Relaxed structures from a DFT study of these cases:
- a layer of atomic N on the Si-terminated C49-TiSi2(021) surface; axes a < c < b, 9.8 N atoms/nm²
- subsurface interstitial N under the Si-terminated C49-TiSi2(021) surface; axes a < c < b
- inward diffusion of N at the Si-terminated C49-TiSi2(021) surface; axes a < c < b
- outward diffusion of N at the Si-terminated C49-TiSi2(021) surface; axes a < c < b
- the transition state for diffusion of N into the Si-terminated C49-TiSi2(021) surface; axes a < c < b

They can include metastable forms, forms that only their symmetry keeps from distorting, and reference structures, such as a clean host or a free molecule. Many lattices were held, and may come from another functional. Learned potentials proposed many of the starting structures, and made any amorphous part.

A slab (8 N, 48 Si and 24 Ti atoms), relaxed in rev-vdW-DF2 with the first 24 atoms held:
80
Lattice="9.3262 0 0 -3.2944 8.7249 0 0 0 25.3" pbc="T T F"
Si 5.663 0.383 5.5
Si 7.674 3.291 5.5
Si 0.358 6.2 5.5
Si 3.088 2.163 5.871
Si 5.099 5.072 5.871
Si -2.217 7.98 5.871
Ti 8.273 0.728 6.526
Ti 0.958 3.636 6.526
Ti 2.968 6.545 6.526
Ti 5.544 2.615 6.798
Ti -1.771 5.523 6.798
Ti 0.239 8.431 6.798
Si 1.403 1.179 7.454
Si 3.414 4.087 7.454
Si 5.425 6.996 7.454
Si 6.144 0.051 7.824
Si 8.154 2.959 7.824
Si 0.839 5.868 7.824
Si 4.296 1.328 8.66
Si 6.307 4.237 8.66
Si -1.009 7.145 8.66
Si 9.037 0.2 9.031
Si 1.721 3.109 9.031
Si 3.732 6.017 9.031
Ti 6.914 1.667 9.701
Ti -0.403 4.575 9.702
Ti 1.608 7.487 9.7
Ti 2.175 0.647 10
Ti 4.188 3.556 10.008
Ti 6.195 6.46 10.007
Si 0.04 2.12 10.63
Si 2.052 5.028 10.632
Si 4.065 7.939 10.637
Si 4.783 0.994 10.999
Si 6.785 3.902 10.995
Si -0.525 6.812 10.99
Si 2.932 2.267 11.844
Si -2.364 8.087 11.841
Si 4.958 5.17 11.874
Si 7.67 1.146 12.228
Si 0.353 4.052 12.218
Si 2.37 6.957 12.218
Ti -1.768 5.521 12.846
Ti 5.552 2.615 12.86
Ti 0.243 8.42 12.85
Ti 0.808 1.596 13.146
Ti 2.812 4.49 13.148
Ti 4.838 7.415 13.152
Si 6.01 0.154 13.844
Si 8.013 3.065 13.817
Si 0.683 5.959 13.803
Si 3.448 1.907 14.155
Si 5.495 4.831 14.225
Si -1.895 7.737 14.163
Si 3.678 6.051 14.992
Si 8.956 0.309 15.066
Si 1.623 3.142 15.097
Si 6.302 2.123 15.394
Si -1.088 5.028 15.389
Si 0.962 7.902 15.363
Ti 2.184 0.607 15.984
Ti 4.122 3.529 16.059
Ti 6.152 6.616 16.168
Ti 1.616 5.503 16.348
Ti -0.618 2.591 16.439
Ti 3.495 8.104 16.468
Si 4.892 0.916 16.982
Si 6.555 4.098 17.032
Si -0.43 6.694 17.034
N 3.563 1.76 17.539
N -1.614 7.77 17.53
Si 2.13 2.621 17.618
N 5.168 4.916 17.582
N 2.641 6.761 17.625
N 5.018 7.824 17.697
N 0.779 1.628 17.805
N 2.484 4.241 17.815
Si 0.355 -0.001 17.898
N 7.729 3.245 17.857
Si 3.654 5.492 18.098

A slab (8 N, 48 Si and 24 Ti atoms), relaxed in rev-vdW-DF2 with the first 24 atoms held:
80
Lattice="9.3262 0 0 -3.2944 8.7249 0 0 0 25.3" pbc="T T F"
Si 5.663 0.383 5.5
Si 7.674 3.291 5.5
Si 0.358 6.2 5.5
Si 3.088 2.163 5.871
Si 5.099 5.072 5.871
Si -2.217 7.98 5.871
Ti 8.273 0.728 6.526
Ti 0.958 3.636 6.526
Ti 2.968 6.545 6.526
Ti 5.544 2.615 6.798
Ti -1.771 5.523 6.798
Ti 0.239 8.431 6.798
Si 1.403 1.179 7.454
Si 3.414 4.087 7.454
Si 5.425 6.996 7.454
Si 6.144 0.051 7.824
Si 8.154 2.959 7.824
Si 0.839 5.868 7.824
Si 4.296 1.328 8.66
Si 6.307 4.237 8.66
Si -1.009 7.145 8.66
Si 9.037 0.2 9.031
Si 1.721 3.109 9.031
Si 3.732 6.017 9.031
Ti 6.912 1.667 9.703
Ti -0.404 4.576 9.706
Ti 1.61 7.486 9.701
Ti 2.173 0.64 10.008
Ti 4.182 3.558 10.007
Ti 6.197 6.467 10.012
Si 0.037 2.114 10.626
Si 2.05 5.033 10.622
Si 4.068 7.941 10.641
Si 4.779 0.988 11.001
Si 6.782 3.902 10.993
Si -0.526 6.816 10.993
Si 2.913 2.275 11.823
Si 4.937 5.186 11.847
Si -2.342 8.073 11.887
Si 7.682 1.148 12.227
Si 0.341 4.046 12.206
Si 2.376 6.962 12.208
Ti -1.785 5.524 12.844
Ti 5.555 2.6 12.853
Ti 0.266 8.417 12.887
Ti 0.799 1.586 13.153
Ti 2.806 4.499 13.151
Ti 4.847 7.415 13.177
Si 8.014 3.09 13.816
Si 0.66 5.953 13.759
Si 6.05 0.139 13.851
Si 3.43 1.938 14.113
Si 5.429 4.83 14.169
Si -1.854 7.705 14.248
Si 1.595 3.124 15.047
Si 3.6 6.111 15.023
Si 8.965 0.291 15.116
Si 6.274 2.155 15.359
Si -1.101 5.076 15.409
Si 1.073 7.858 15.389
Ti 2.319 0.667 16.009
Ti 4.115 3.56 16.005
Ti 6.025 6.456 16.075
Ti 1.484 5.377 16.194
Ti -0.62 2.588 16.444
Ti 3.642 8.05 16.891
Si 4.841 1.016 16.992
Si 6.616 4.081 17.04
Si -0.294 6.725 17.184
N 3.553 1.974 17.459
N 5.162 4.807 17.499
Si 2.086 2.771 17.58
N 0.814 1.659 17.748
N 5.373 7.64 17.691
N 2.426 4.413 17.796
N -1.118 8.064 17.768
Si -2.67 8.695 17.82
N 7.8 3.275 17.887
Si 3.688 5.62 17.926
N 5.919 0.272 18.03

A slab (8 N, 48 Si and 24 Ti atoms), relaxed in rev-vdW-DF2 with the first 24 atoms held:
80
Lattice="9.3262 0 0 -3.2944 8.7249 0 0 0 25.3" pbc="T T F"
Si 5.663 0.383 5.5
Si 7.674 3.291 5.5
Si 0.358 6.2 5.5
Si 3.088 2.163 5.871
Si 5.099 5.072 5.871
Si -2.217 7.98 5.871
Ti 8.273 0.728 6.526
Ti 0.958 3.636 6.526
Ti 2.968 6.545 6.526
Ti 5.544 2.615 6.798
Ti -1.771 5.523 6.798
Ti 0.239 8.431 6.798
Si 1.403 1.179 7.454
Si 3.414 4.087 7.454
Si 5.425 6.996 7.454
Si 6.144 0.051 7.824
Si 8.154 2.959 7.824
Si 0.839 5.868 7.824
Si 4.296 1.328 8.66
Si 6.307 4.237 8.66
Si -1.009 7.145 8.66
Si 9.037 0.2 9.031
Si 1.721 3.109 9.031
Si 3.732 6.017 9.031
Ti 6.913 1.67 9.706
Ti -0.402 4.578 9.703
Ti 1.607 7.483 9.701
Ti 2.18 0.649 10.008
Ti 4.181 3.551 10.011
Ti 6.192 6.464 10.007
Si 0.046 2.127 10.626
Si 2.051 5.022 10.64
Si 4.058 7.938 10.622
Si 4.775 0.991 10.993
Si 6.788 3.911 10.993
Si -0.52 6.813 11.002
Si 4.934 5.182 11.848
Si -2.384 8.105 11.824
Si 2.958 2.248 11.887
Si 7.673 1.159 12.206
Si 0.355 4.041 12.226
Si 2.369 6.95 12.207
Ti 5.538 2.627 12.843
Ti -1.755 5.519 12.854
Ti 0.261 8.412 12.888
Ti 0.809 1.602 13.155
Ti 2.817 4.479 13.174
Ti 4.823 7.419 13.152
Si 6 0.187 13.759
Si 7.982 3.043 13.815
Si 0.722 5.923 13.849
Si -1.887 7.74 14.114
Si 3.474 1.923 14.249
Si 5.441 4.847 14.171
Si 8.976 0.312 15.047
Si 3.594 6.104 15.023
Si 1.612 3.148 15.118
Si 6.197 2.143 15.41
Si -1.087 5.001 15.359
Si 1.071 7.849 15.389
Ti 2.209 0.503 16.01
Ti 6.164 6.525 16.005
Ti 4.129 3.715 16.077
Ti 3.535 8.342 16.192
Ti -0.629 2.574 16.444
Ti 1.805 5.383 16.906
Si 6.561 4 17.04
Si -0.524 6.74 16.992
Si 4.942 0.798 17.189
N 5.372 5.107 17.501
N -1.872 7.613 17.458
Si -3.138 8.702 17.577
N 0.748 1.56 17.745
N 2.794 3.904 17.699
N 3.4 1.102 17.773
Si 2.262 2.331 17.828
N 4.774 7.804 17.793
N 7.733 3.175 17.887
Si 4.092 6.199 17.929
N 0.548 5.993 18.034

A slab (8 N, 48 Si and 24 Ti atoms), relaxed in rev-vdW-DF2 with the first 24 atoms held:
80
Lattice="9.3262 0 0 -3.2944 8.7249 0 0 0 25.3" pbc="T T F"
Si 5.663 0.383 5.5
Si 7.674 3.291 5.5
Si 0.358 6.2 5.5
Si 3.088 2.163 5.871
Si 5.099 5.072 5.871
Si -2.217 7.98 5.871
Ti 8.273 0.728 6.526
Ti 0.958 3.636 6.526
Ti 2.968 6.545 6.526
Ti 5.544 2.615 6.798
Ti -1.771 5.523 6.798
Ti 0.239 8.431 6.798
Si 1.403 1.179 7.454
Si 3.414 4.087 7.454
Si 5.425 6.996 7.454
Si 6.144 0.051 7.824
Si 8.154 2.959 7.824
Si 0.839 5.868 7.824
Si 4.296 1.328 8.66
Si 6.307 4.237 8.66
Si -1.009 7.145 8.66
Si 9.037 0.2 9.031
Si 1.721 3.109 9.031
Si 3.732 6.017 9.031
Ti 6.913 1.669 9.705
Ti -0.407 4.574 9.7
Ti 1.609 7.492 9.696
Ti 2.178 0.651 9.991
Ti 4.194 3.556 10.011
Ti 6.188 6.45 10.007
Si 0.033 2.116 10.627
Si 2.057 5.033 10.629
Si 4.066 7.937 10.644
Si 4.796 1 11.006
Si 6.778 3.895 11
Si -0.534 6.81 10.981
Si 2.944 2.269 11.839
Si -2.39 8.098 11.796
Si 4.974 5.15 11.909
Si 7.649 1.139 12.249
Si 0.346 4.058 12.209
Si 2.378 6.975 12.218
Ti 0.24 8.412 12.806
Ti 5.56 2.62 12.929
Ti -1.787 5.545 12.851
Ti 0.818 1.612 13.125
Ti 2.821 4.489 13.126
Ti 4.808 7.394 13.155
Si 8.007 3.069 13.795
Si 0.69 5.956 13.791
Si 5.963 0.111 13.926
Si -1.92 7.818 14.078
Si 3.427 1.869 14.154
Si 5.495 4.84 14.327
Si 8.795 0.361 14.943
Si 3.582 5.987 15.032
Si 1.656 3.209 15.077
Si -0.989 5.082 15.305
Si 0.843 7.845 15.378
Si 6.296 2.135 15.614
Ti 2.038 0.606 15.98
Ti 6.15 6.867 16.038
Ti 4.053 3.407 16.053
Ti -0.538 2.54 16.224
Ti 1.436 5.454 16.444
Ti 3.331 7.91 16.639
Si 4.728 0.866 16.973
N 7.091 3.115 16.964
N -1.645 7.733 17.265
N 5.056 7.851 17.416
N 3.397 1.763 17.504
Si 6.398 4.615 17.459
N 0.64 1.509 17.615
Si -0.992 6.125 17.553
Si 1.953 2.571 17.731
N 2.559 6.614 17.8
N 4.773 4.435 17.936
N 1.925 4.159 18.23
Si -2.914 8.568 18.249
Si 3.3 5.167 18.254

A slab (8 N, 48 Si and 24 Ti atoms), relaxed in rev-vdW-DF2 with the first 24 atoms held:
80
Lattice="9.3262 0 0 -3.2944 8.7249 0 0 0 25.3" pbc="T T F"
Si 5.663 0.383 5.5
Si 7.674 3.291 5.5
Si 0.358 6.2 5.5
Si 3.088 2.163 5.871
Si 5.099 5.072 5.871
Si -2.217 7.98 5.871
Ti 8.273 0.728 6.526
Ti 0.958 3.636 6.526
Ti 2.968 6.545 6.526
Ti 5.544 2.615 6.798
Ti -1.771 5.523 6.798
Ti 0.239 8.431 6.798
Si 1.403 1.179 7.454
Si 3.414 4.087 7.454
Si 5.425 6.996 7.454
Si 6.144 0.051 7.824
Si 8.154 2.959 7.824
Si 0.839 5.868 7.824
Si 4.296 1.328 8.66
Si 6.307 4.237 8.66
Si -1.009 7.145 8.66
Si 9.037 0.2 9.031
Si 1.721 3.109 9.031
Si 3.732 6.017 9.031
Ti 6.909 1.659 9.705
Ti -0.402 4.579 9.698
Ti 1.612 7.49 9.7
Ti 2.169 0.643 9.997
Ti 4.191 3.557 9.998
Ti 6.196 6.46 10.01
Si 0.034 2.113 10.628
Si 2.06 5.036 10.64
Si 4.065 7.923 10.657
Si 4.775 0.996 11
Si 6.778 3.89 10.977
Si -0.521 6.826 10.977
Si 2.907 2.295 11.796
Si 4.98 5.152 11.902
Si -2.353 8.074 11.884
Si 7.663 1.126 12.242
Si 0.349 4.058 12.205
Si 2.369 6.967 12.248
Ti -1.759 5.518 12.78
Ti 0.225 8.428 12.834
Ti 5.543 2.621 12.856
Ti 0.808 1.611 13.125
Ti 2.81 4.495 13.141
Ti 4.827 7.391 13.186
Si 7.989 3.065 13.776
Si 0.644 5.947 13.847
Si 5.968 0.149 13.926
Si 3.416 1.946 14.085
Si -1.909 7.636 14.24
Si 5.584 4.839 14.29
Si 3.648 5.981 15.038
Si 8.971 0.283 15.05
Si 1.598 3.223 15.099
Si -1.179 5.032 15.348
Si 0.885 7.885 15.374
Si 6.316 2.142 15.474
Ti 2.219 0.718 15.902
Ti 4.135 3.477 15.984
Ti -0.57 2.516 16.227
Ti 1.44 5.544 16.491
Ti 3.432 8.016 16.53
Ti 5.853 6.07 16.757
Si 4.762 0.975 17.016
Si -0.847 6.382 17.438
N 3.414 1.915 17.46
N -1.353 8.036 17.5
Si 0.411 0.019 17.599
N 5.112 7.719 17.569
Si 1.921 2.667 17.688
N 4.801 4.555 17.729
N 2.63 6.668 17.674
N 0.525 1.708 17.867
N 7.142 5.479 18.14
Si 6.455 3.89 18.213
N 1.913 4.264 18.177
Si 3.311 5.253 18.349

A slab (8 N, 48 Si and 24 Ti atoms), relaxed in rev-vdW-DF2 with the first 24 atoms held:
80
Lattice="9.3262 0 0 -3.2944 8.7249 0 0 0 25.3" pbc="T T F"
Si 5.663 0.383 5.5
Si 7.674 3.291 5.5
Si 0.358 6.2 5.5
Si 3.088 2.163 5.871
Si 5.099 5.072 5.871
Si -2.217 7.98 5.871
Ti 8.273 0.728 6.526
Ti 0.958 3.636 6.526
Ti 2.968 6.545 6.526
Ti 5.544 2.615 6.798
Ti -1.771 5.523 6.798
Ti 0.239 8.431 6.798
Si 1.403 1.179 7.454
Si 3.414 4.087 7.454
Si 5.425 6.996 7.454
Si 6.144 0.051 7.824
Si 8.154 2.959 7.824
Si 0.839 5.868 7.824
Si 4.296 1.328 8.66
Si 6.307 4.237 8.66
Si -1.009 7.145 8.66
Si 9.037 0.2 9.031
Si 1.721 3.109 9.031
Si 3.732 6.017 9.031
Ti 6.919 1.671 9.7
Ti -0.4 4.574 9.707
Ti 1.602 7.482 9.693
Ti 2.168 0.644 10.01
Ti 4.192 3.562 10.004
Ti 6.195 6.461 10.018
Si 0.046 2.124 10.638
Si 2.056 5.023 10.633
Si 4.059 7.937 10.633
Si 4.789 0.999 10.976
Si 6.801 3.91 10.992
Si -0.534 6.805 10.987
Si 2.93 2.278 11.817
Si 4.975 5.154 11.893
Si -2.361 8.076 11.88
Si 7.676 1.149 12.216
Si 0.352 4.063 12.241
Si 2.352 6.938 12.215
Ti 5.541 2.611 12.819
Ti 0.257 8.441 12.793
Ti -1.756 5.499 12.892
Ti 4.816 7.386 13.123
Ti 0.809 1.611 13.168
Ti 2.824 4.502 13.152
Si 5.994 0.148 13.791
Si 8.03 3.085 13.865
Si 0.688 5.983 13.854
Si 3.419 1.922 14.108
Si -1.741 7.693 14.182
Si 5.541 4.794 14.278
Si 8.925 0.19 14.937
Si 1.576 3.234 15.069
Si 3.716 6.053 15.061
Si 6.229 2.071 15.26
Si 0.94 7.975 15.331
Si -1.015 4.957 15.737
Ti 4.042 3.479 15.923
Ti 2.199 0.705 15.993
Ti 6.245 6.712 16.073
Ti -0.538 2.298 16.315
Ti 1.597 5.595 16.317
Ti 3.349 8.235 16.451
N 8.519 0.109 16.74
N 7.84 3.819 17.099
Si -0.416 6.852 17.168
N -1.768 7.871 17.349
N 3.618 1.706 17.379
Si 5.342 1.615 17.517
Si 6.209 3.845 17.57
N 0.909 1.795 17.7
Si 2.306 2.716 17.715
Si 3.823 5.64 17.747
N 2.725 4.329 17.785
N 5.497 5.379 17.8
N 2.866 7.01 17.776
Si 0.321 0.146 18.245

A slab (8 N, 48 Si and 24 Ti atoms), relaxed in rev-vdW-DF2 with the first 24 atoms held:
80
Lattice="9.3262 0 0 -3.2944 8.7249 0 0 0 25.3" pbc="T T F"
Si 5.663 0.383 5.5
Si 7.674 3.291 5.5
Si 0.358 6.2 5.5
Si 3.088 2.163 5.871
Si 5.099 5.072 5.871
Si -2.217 7.98 5.871
Ti 8.273 0.728 6.526
Ti 0.958 3.636 6.526
Ti 2.968 6.545 6.526
Ti 5.544 2.615 6.798
Ti -1.771 5.523 6.798
Ti 0.239 8.431 6.798
Si 1.403 1.179 7.454
Si 3.414 4.087 7.454
Si 5.425 6.996 7.454
Si 6.144 0.051 7.824
Si 8.154 2.959 7.824
Si 0.839 5.868 7.824
Si 4.296 1.328 8.66
Si 6.307 4.237 8.66
Si -1.009 7.145 8.66
Si 9.037 0.2 9.031
Si 1.721 3.109 9.031
Si 3.732 6.017 9.031
Ti 6.911 1.669 9.699
Ti -0.4 4.577 9.701
Ti 1.604 7.483 9.704
Ti 2.171 0.646 10.012
Ti 4.184 3.552 10.006
Ti 6.191 6.468 10.007
Si 0.042 2.116 10.636
Si 2.061 5.035 10.634
Si 4.06 7.934 10.632
Si 4.772 0.986 11
Si 6.793 3.906 10.983
Si -0.528 6.815 10.995
Si 2.916 2.275 11.829
Si 4.954 5.164 11.853
Si -2.371 8.081 11.87
Si 7.667 1.131 12.199
Si 0.363 4.06 12.212
Si 2.379 6.973 12.223
Ti 5.571 2.616 12.83
Ti -1.792 5.546 12.829
Ti 0.235 8.409 12.88
Ti 4.818 7.388 13.135
Ti 0.786 1.588 13.187
Ti 2.826 4.504 13.165
Si 8.001 3.114 13.759
Si 0.671 5.971 13.791
Si 6.028 0.145 13.921
Si 3.494 1.902 14.102
Si 5.414 4.854 14.187
Si -1.985 7.804 14.208
Si 1.656 3.15 15.024
Si 8.423 0.284 15.076
Si 3.608 6.177 15.126
Si -1.034 5.033 15.324
Si 6.37 2.148 15.375
Si 1.098 7.849 15.448
Ti 2.356 0.687 15.981
Ti 4.15 3.446 15.963
Ti 6.102 6.548 16.071
Ti -0.518 2.569 16.204
Ti 1.456 5.389 16.261
N 5.171 8.413 16.75
Si 5.065 0.895 17.074
Si 7.128 4.322 17.437
N 5.408 4.708 17.43
Si -0.754 6.357 17.419
N -1.634 7.854 17.404
N 3.654 1.786 17.467
N 0.862 1.761 17.569
Si 2.256 2.69 17.59
N 2.601 4.324 17.679
Si 3.93 5.379 17.942
Si 0.381 0.14 18.011
Ti 3.941 8.4 18.383
N 3.474 6.693 18.782
N 8.702 0.066 19.348

A slab (8 N, 48 Si and 24 Ti atoms), relaxed in rev-vdW-DF2 with the first 24 atoms held:
80
Lattice="9.3262 0 0 -3.2944 8.7249 0 0 0 25.3" pbc="T T F"
Si 5.663 0.383 5.5
Si 7.674 3.291 5.5
Si 0.358 6.2 5.5
Si 3.088 2.163 5.871
Si 5.099 5.072 5.871
Si -2.217 7.98 5.871
Ti 8.273 0.728 6.526
Ti 0.958 3.636 6.526
Ti 2.968 6.545 6.526
Ti 5.544 2.615 6.798
Ti -1.771 5.523 6.798
Ti 0.239 8.431 6.798
Si 1.403 1.179 7.454
Si 3.414 4.087 7.454
Si 5.425 6.996 7.454
Si 6.144 0.051 7.824
Si 8.154 2.959 7.824
Si 0.839 5.868 7.824
Si 4.296 1.328 8.66
Si 6.307 4.237 8.66
Si -1.009 7.145 8.66
Si 9.037 0.2 9.031
Si 1.721 3.109 9.031
Si 3.732 6.017 9.031
Ti 6.914 1.664 9.706
Ti -0.404 4.576 9.698
Ti 1.609 7.494 9.698
Ti 2.173 0.649 9.999
Ti 4.193 3.557 10.007
Ti 6.191 6.453 10.007
Si 0.036 2.119 10.637
Si 2.059 5.036 10.631
Si 4.066 7.932 10.641
Si 4.781 1.007 10.998
Si 6.786 3.885 10.989
Si -0.527 6.821 10.984
Si 2.915 2.291 11.818
Si -2.388 8.097 11.823
Si 4.986 5.138 11.904
Si 7.646 1.126 12.248
Si 0.36 4.069 12.21
Si 2.381 6.972 12.231
Ti -1.768 5.532 12.813
Ti 0.237 8.438 12.819
Ti 5.56 2.605 12.91
Ti 2.834 4.517 13.136
Ti 0.787 1.609 13.163
Ti 4.823 7.361 13.16
Si 7.987 3.085 13.766
Si 0.701 5.987 13.821
Si 5.975 0.099 13.9
Si 3.404 1.928 14.102
Si -1.871 7.75 14.12
Si 5.533 4.77 14.301
Si 8.829 0.258 15.005
Si 1.603 3.295 15.053
Si 3.735 5.948 15.187
Si -0.973 5.061 15.306
Si 0.901 7.929 15.408
Si 6.193 2.028 15.655
Ti 2.091 0.726 15.924
Ti 4.007 3.394 16.026
Ti 6.303 6.58 16.037
Ti -0.59 2.523 16.177
Ti 1.467 5.591 16.442
Ti 3.499 8.081 16.449
N 7.051 2.947 16.996
Si 4.652 0.839 17.206
N -1.74 8.041 17.285
N 3.247 1.819 17.396
Si 6.218 4.29 17.586
Si -0.865 6.548 17.606
Si 9.296 0.049 17.652
N 0.491 1.733 17.707
Si 1.854 2.713 17.728
N 2.901 6.683 17.694
N 6.943 5.737 17.897
N 4.627 4.126 18.041
Si 3.313 5.149 18.219
N 1.834 4.299 18.251

A slab (8 N, 48 Si and 24 Ti atoms), relaxed in rev-vdW-DF2 with the first 24 atoms held:
80
Lattice="9.3262 0 0 -3.2944 8.7249 0 0 0 25.3" pbc="T T F"
Si 5.663 0.383 5.5
Si 7.674 3.291 5.5
Si 0.358 6.2 5.5
Si 3.088 2.163 5.871
Si 5.099 5.072 5.871
Si -2.217 7.98 5.871
Ti 8.273 0.728 6.526
Ti 0.958 3.636 6.526
Ti 2.968 6.545 6.526
Ti 5.544 2.615 6.798
Ti -1.771 5.523 6.798
Ti 0.239 8.431 6.798
Si 1.403 1.179 7.454
Si 3.414 4.087 7.454
Si 5.425 6.996 7.454
Si 6.144 0.051 7.824
Si 8.154 2.959 7.824
Si 0.839 5.868 7.824
Si 4.296 1.328 8.66
Si 6.307 4.237 8.66
Si -1.009 7.145 8.66
Si 9.037 0.2 9.031
Si 1.721 3.109 9.031
Si 3.732 6.017 9.031
Ti 6.916 1.668 9.701
Ti -0.404 4.574 9.7
Ti 1.608 7.488 9.695
Ti 2.176 0.648 10.004
Ti 4.191 3.551 10.004
Ti 6.193 6.458 10.007
Si 0.04 2.117 10.64
Si 2.055 5.03 10.631
Si 4.061 7.936 10.638
Si 4.789 0.994 10.995
Si 6.785 3.891 10.988
Si -0.528 6.81 10.984
Si 2.944 2.272 11.845
Si -2.372 8.095 11.833
Si 4.966 5.152 11.875
Si 7.659 1.141 12.245
Si 0.357 4.058 12.221
Si 2.366 6.968 12.228
Ti -1.772 5.523 12.831
Ti 0.241 8.422 12.82
Ti 5.562 2.607 12.884
Ti 2.822 4.501 13.134
Ti 4.825 7.392 13.127
Ti 0.805 1.606 13.168
Si 8.007 3.077 13.804
Si 0.672 5.953 13.828
Si 5.973 0.125 13.879
Si -1.851 7.728 14.138
Si 3.447 1.896 14.153
Si 5.486 4.775 14.224
Si 8.891 0.229 15.024
Si 3.679 6.03 15.028
Si 1.66 3.235 15.076
Si -1.038 5.057 15.405
Si 0.903 7.89 15.377
Si 6.312 2.16 15.598
Ti 6.186 6.544 15.937
Ti 2.118 0.63 15.973
Ti 4.073 3.494 16.045
Ti -0.502 2.479 16.205
Ti 1.546 5.595 16.412
Ti 3.494 8.148 16.404
Si 4.78 0.876 16.959
N 7.134 2.946 17.016
N -1.77 7.771 17.336
N 3.521 1.82 17.544
Si 2.068 2.655 17.609
N 5.136 4.839 17.59
N 0.715 1.64 17.668
Si 6.785 4.451 17.743
Si -0.762 6.359 17.651
N 2.864 6.841 17.685
Si -3.225 8.696 17.736
N 2.353 4.289 17.887
Si 3.631 5.417 18.094
N -1.462 5.234 18.722

A slab (8 N, 48 Si and 24 Ti atoms), relaxed in rev-vdW-DF2 with the first 24 atoms held:
80
Lattice="9.3262 0 0 -3.2944 8.7249 0 0 0 25.3" pbc="T T F"
Si 5.663 0.383 5.5
Si 7.674 3.291 5.5
Si 0.358 6.2 5.5
Si 3.088 2.163 5.871
Si 5.099 5.072 5.871
Si -2.217 7.98 5.871
Ti 8.273 0.728 6.526
Ti 0.958 3.636 6.526
Ti 2.968 6.545 6.526
Ti 5.544 2.615 6.798
Ti -1.771 5.523 6.798
Ti 0.239 8.431 6.798
Si 1.403 1.179 7.454
Si 3.414 4.087 7.454
Si 5.425 6.996 7.454
Si 6.144 0.051 7.824
Si 8.154 2.959 7.824
Si 0.839 5.868 7.824
Si 4.296 1.328 8.66
Si 6.307 4.237 8.66
Si -1.009 7.145 8.66
Si 9.037 0.2 9.031
Si 1.721 3.109 9.031
Si 3.732 6.017 9.031
Ti 6.916 1.666 9.707
Ti -0.405 4.574 9.698
Ti 1.606 7.49 9.7
Ti 2.17 0.649 10.008
Ti 4.191 3.554 10.01
Ti 6.187 6.463 10.01
Si 0.039 2.113 10.637
Si 2.057 5.034 10.624
Si 4.064 7.937 10.638
Si 4.786 0.995 10.997
Si 6.783 3.899 10.986
Si -0.538 6.813 10.981
Si -2.384 8.093 11.844
Si 2.946 2.265 11.853
Si 4.964 5.161 11.881
Si 7.663 1.14 12.241
Si 0.355 4.046 12.202
Si 2.378 6.987 12.221
Ti -1.781 5.537 12.817
Ti 0.228 8.41 12.826
Ti 5.571 2.619 12.874
Ti 2.822 4.496 13.121
Ti 0.81 1.601 13.171
Ti 4.814 7.397 13.155
Si 8.011 3.08 13.81
Si 0.676 5.947 13.752
Si 5.984 0.15 13.904
Si 3.512 1.866 14.162
Si 5.507 4.797 14.245
Si -1.907 7.765 14.155
Si 8.748 0.294 15.049
Si 1.717 3.186 15.026
Si 3.617 5.988 15.034
Si -0.979 5.054 15.295
Si 0.904 7.84 15.364
Si 6.412 2.258 15.644
Ti 2.161 0.624 15.994
Ti 4.117 3.48 16.027
Ti 6.148 6.63 16.01
Ti -0.4 2.523 16.227
Ti 1.418 5.439 16.293
Ti 3.309 7.944 16.573
Si 4.82 0.933 16.828
N 5.222 8.434 16.766
N 7.245 3.002 17.105
N -1.681 7.745 17.304
Si -0.79 6.256 17.446
N 0.862 1.655 17.629
N 3.648 1.869 17.579
Si 2.189 2.681 17.623
N 5.222 4.959 17.621
Si 6.867 4.554 17.704
N 2.448 4.324 17.8
Si 3.664 5.511 17.902
N 2.926 6.98 18.085
Si -2.959 8.717 18.17

A slab (8 N, 48 Si and 24 Ti atoms), relaxed in rev-vdW-DF2 with the first 24 atoms held:
80
Lattice="9.3262 0 0 -3.2944 8.7249 0 0 0 25.3" pbc="T T F"
Si 5.663 0.383 5.5
Si 7.674 3.291 5.5
Si 0.358 6.2 5.5
Si 3.088 2.163 5.871
Si 5.099 5.072 5.871
Si -2.217 7.98 5.871
Ti 8.273 0.728 6.526
Ti 0.958 3.636 6.526
Ti 2.968 6.545 6.526
Ti 5.544 2.615 6.798
Ti -1.771 5.523 6.798
Ti 0.239 8.431 6.798
Si 1.403 1.179 7.454
Si 3.414 4.087 7.454
Si 5.425 6.996 7.454
Si 6.144 0.051 7.824
Si 8.154 2.959 7.824
Si 0.839 5.868 7.824
Si 4.296 1.328 8.66
Si 6.307 4.237 8.66
Si -1.009 7.145 8.66
Si 9.037 0.2 9.031
Si 1.721 3.109 9.031
Si 3.732 6.017 9.031
Ti 6.915 1.669 9.714
Ti -0.407 4.578 9.714
Ti 1.616 7.484 9.707
Ti 2.175 0.657 9.994
Ti 4.184 3.545 9.998
Ti 6.196 6.459 9.993
Si 0.037 2.125 10.639
Si 2.054 5.027 10.646
Si 4.067 7.935 10.642
Si 4.782 1 10.991
Si 6.774 3.9 11.005
Si -0.532 6.822 10.984
Si 2.935 2.275 11.849
Si 4.914 5.182 11.796
Si -2.396 8.118 11.789
Si 0.345 4.062 12.243
Si 2.386 6.962 12.244
Si 7.649 1.138 12.256
Ti 0.261 8.427 12.807
Ti 5.542 2.58 12.905
Ti -1.771 5.555 12.852
Ti 0.793 1.625 13.162
Ti 2.848 4.492 13.189
Ti 4.837 7.361 13.152
Si 7.966 3.074 13.812
Si 0.708 5.979 13.848
Si 5.966 0.095 13.895
Si 5.465 4.787 14.123
Si -1.854 7.845 14.059
Si 3.395 1.873 14.152
Si 8.83 0.314 14.981
Si 1.617 3.218 15.115
Si 3.688 5.987 15.198
Si -0.968 5.075 15.355
Si 0.881 7.882 15.438
Si 6.224 2.037 15.678
Ti 6.28 6.698 15.82
N 5.187 4.991 15.939
Ti 2.059 0.62 16.004
Ti 4.008 3.276 16.102
Ti -0.64 2.565 16.238
Ti 3.484 8.141 16.416
Ti 1.507 5.51 16.454
N 7.006 3.142 16.949
Si 4.728 0.764 17.25
N -1.942 7.735 17.316
N 3.334 1.747 17.493
Si 6.182 4.571 17.488
N 2.988 6.534 17.548
Si -1.189 6.143 17.612
Si 5.908 8.701 17.623
N 0.568 1.598 17.659
Si 1.904 2.623 17.745
N 1.909 4.22 18.258
Si 3.378 5.095 18.332
N 4.81 4.267 18.444
